Computed values

Co_5 on hydroxylated monoclinic HfO$_{2}$($\bar{1}$11), terminal OH density 2.3 nm⁻², bridging OH density 2.3 nm⁻², lowest-energy isomer identified, without surface reaction; r2SCAN+rVV10 (remark: this method missed its lab check; the reference is hcp Co, though this method puts fcc lower); energy per atom relative to the bulk metal 1.82 eV
Nb3 cluster adsorbed on monolayer MoTe$_{2}$, lowest-energy isomer identified, without surface reaction; r2SCAN+rVV10 (remark: this method missed its lab check); energy per atom relative to the bulk metal 3.16 eV; binding energy per atom against free atoms (positive if bound) 3.60 eV
4-atom tantalum cluster supported on bare β-Si$_{3}$N$_{4}$(0001), lowest-energy isomer identified, without surface reaction; rev-vdW-DF2 (remark: the same calculation in r2SCAN+rVV10 missed its lab check; an atom lies within the surface; rests on an intact structure that is metastable against reacting with the surface; a cluster fell apart in this method; the surface is metastable, as it has a lower form); energy per atom relative to the bulk metal 0.58 eV; binding energy per atom against free atoms (positive if bound) 7.68 eV; energy to split into adsorbed clusters of 2 and 2 atoms 0.17 eV
Co_4 cluster on the clean m-WO$_{3}$(001) surface, lowest-energy isomer identified, without surface reaction; PBEsol (remark: the same calculation in r2SCAN+rVV10 missed its lab check); energy per atom relative to the bulk metal 1.48 eV; binding energy per atom against free atoms (positive if bound) 4.34 eV; energy to split into adsorbed clusters of 2 and 2 atoms -0.15 eV
cluster of 2 Mg atoms on the bare InP(110) surface, lowest-energy isomer identified, without surface reaction; PBEsol (remark: the same calculation in r2SCAN+rVV10 missed its lab check; the flat form isn't level); energy per atom relative to the bulk metal 0.26 eV; binding energy per atom against free atoms (positive if bound) 1.45 eV